triclinic RuP$_4$O$_{11}$ in P-1 by r²SCAN+rVV10 -> enthalpy of formation -1.97 eV atom⁻¹
Mn3Co in P4/mmm, (221) surface by DFT-r2SCAN -> E$_{surf}$ 2.03 J/m^2